compound & space group & method & heat of formation [eV per atom] \\
\hline
Y5Pb2O12 & C2/m & BEEF-vdW & -2.61 \\
NaMnVF6 & No. 149 & PBEsol & -2.58 \\
CoPtIr2Si5 & P3m1 & RPA@r2SCAN & -0.32 \\
PbSb3 & R-3m & MS2 & 0.03 \\